Task: estimate the r²SCAN ΔSCF on r²SCAN+rVV10 geometries result for a surface O atom (bonded to Al, and to Si of the adsorbate; 0.1 Å below the adsorbate-free surface's top heavy atom) beside the adsorbed product of the step O-H* + SiH(NMe2)3 → O-SiH(NMe2)2* + HNMe2 on hydroxylated α-Al2O3(0001) (5.1 terminal OH/nm², 5.1 bridging OH/nm²) (coverage 0.73 × 10¹⁴ cm⁻²) (remark: its lab check passed, but had no case like this; the product may have lower forms).
Answer: O 1s core ionization energy (relative to the vacuum level of the surface with no adsorbate, calibrated using one experimental peak) 536.54 eV, oxygen 1s core-electron binding energy shift (ΔCEBE) from the same level in the substrate 0.02 eV, initial-state contribution to the O 1s core-level shift relative to the substrate peak -0.33 eV and final-state (screening) contribution to the O 1s binding energy shift from the substrate line 0.35 eV

Task: estimate the r2SCAN meta-GGA result for S at the symmetric [1-210] tilt grain boundary with (10-13) boundary plane in hcp Ru (Ru substitutional site, 1.7 Å off the boundary plane, 1 solute/0.67 nm²) (remark: this method missed its lab check).
Answer: impurity segregation energy with respect to the substitutional position in bulk Ru (negative = attractive) -0.46 eV

Q: What does BEEF-vdW on rev-vdW-DF2 geometries give for an ordered monolayer of the phosphonic acid C12H24F3O3P (R-PO(OH)2 → RPO3H* + H*, R = 12,12,12-trifluorododecyl, H* on a surface anion) on bare monoclinic ZrO2(-111) (2.25 molecules per nm², 1 per cell) (remark: this kind of calculation missed its lab check; such changes were mostly too negative; protons moved, so the layer isn't quite the equation's product)?
A: The change in work function after coating, taken as the vacuum-level step with band bending neglected is 0.10 eV.

Q: What does r2SCAN meta-GGA give for interstitial O near the interface of amorphous Al2O3 on amorphous InGaZn4O7 (6.4 Å into the amorphous InGaZn4O7 from interface 2, bonded to 3 In at charge 0, bonded to 3 In at charge -2) (remark: one site in one model; includes a wider rearrangement of the stack; the defect moves or rebonds away from this site; not converged with the cell's size; its depth differs with its charge; the same calculation in HSE06 missed its lab check)?
A: The defect effective U parameter centered on charge state -1 is -0.27 eV.

Q: What does a mean-field microkinetic model on RPBE//rev-vdW-DF2 (worse than guessing on published processes) give for two-step thermal ALD of NiAl on Al/Ni-terminated NiAl(110) (Ni(EtCp)2 pulse, then Al(C2H5)3 pulse) (doses: 10 Pa for 2 s then 100 Pa for 10 s, with 5 s purges) (remark: this model missed its lab check; growth from the precursor alone may be false; the model has no sink for the precursor's carbon, so any that stays limits growth; no growth of NiAl, with solid C favoured; that may be false, as this functional puts deposition too far uphill)?
A: The net Al GPC at 300 °C is 0.00 atoms/nm² and the net Ni GPC at 300 °C is 0.00 atoms/nm².

Task: estimate the optB88-vdW//rev-vdW-DF2 result for the reaction MoH2(cyclo[CCHCHCHCH])(Cp)* → MoH2(Cp)* + cyclo[CCHCHCHCH]* on Mo/Si-terminated tetragonal MoSi2(110) (remark: this method puts whole depositions too far uphill; an adsorbate's ring lies on the surface, and has nearly left its metal).
Answer: reaction energy for separately adsorbed reactants and products 0.51 eV

Task: estimate the TASK result for Si on C's site near the interface of SiO2 on 4H-SiC(1-100) (1.0 Å into the 4H-SiC from interface 2, at a site bonded to 4 Si) (remark: one site in one model; the same calculation in HSE06 missed its lab check).
Answer: defect level (+1/0) above E_V of 4H-SiC 0.20 eV

Task: estimate the PBE0-D3(BJ)//ωB97X-D3(BJ) result for the product-side complex in the gas-phase protolytic ligand exchange ZrF4 + HBr → ZrBrF3 + HF (multiplicity = 1) (remark: not checked against measurements).
Answer: enthalpy at 298 K with respect to the infinitely separated reactants -13.2 kJ mol⁻¹

Q: What does LAK ΔSCF on r²SCAN geometries give for a Zn atom (neighbours O at 1.90, 1.94 and 1.99 Å; H at 1.81 Å; nearest metal Zn at 2.88 Å; 1.74 Å from the defect) at an O vacancy holding one H (charge +1; as H on metal; the missing O was bonded to 2 In and 2 Zn; nearest metals Zn at 1.7 Å, In at 2.0 Å, In at 2.6 Å, Zn at 2.8 Å and Zn at 3.0 Å) in amorphous InGaZnO_x (In/Ga/Zn molar ratio 5/1/6) (remark: not checked against measurements; a learned potential made the glass; without the cell's charged background, about 0.2 eV higher per unit of positive charge)?
A: The Zn 2p BE shift vs. mean Zn BE of the defect-free film is 0.23 eV.

Task: estimate the LC-ωPBE-D3(BJ)/SMD//B3LYP-D4 result for the aqueous cleavage of the Ti-N bond of Ti(NH2)3-NHTi(NH2)3 (a cluster model of a nitrogen-rich nitride of Ti) by HO2⁻ (keeping its O-O bond) (3 further explicit waters, etchant at 1 mol/L, an alternative to the lowest path found, a path on which the metal first binds the new group) (remark: this method missed its lab check; the metal has fewer neighbors than in many solids, so may react far more easily than its film; the metal may hold too few waters; ωB97M-V's barriers on metals are below measured ones; forms with a further bridge, which can be much lower, were left out).
Answer: largest free energy barrier at 25 °C measured from the reactants or any preceding minimum 45.8 kJ mol⁻¹

Task: estimate the r²SCAN+rVV10 result for the reaction Sb(CH3)3(g) → Sb(CH3)2* + CH3* (dissociative adsorption) at two atoms of one trimer (bare As and bare As) on (111)B-oriented InAs with a clean 2×2 surface (surface supercell of 1.92 nm²) (remark: not checked against measurements; other bonds change too).
Answer: reaction energy from separated reactants to product 0.10 eV

Task: estimate the r2SCAN meta-GGA result for interstitial Rh in amorphous CaMgSi2O6 (charge state +1, averaged over the lowest-energy site in each cell) (remark: this method missed its lab check; a learned potential made the glass).
Answer: d_min(Rh–X), X = any neighbouring atom 2.09 angstrom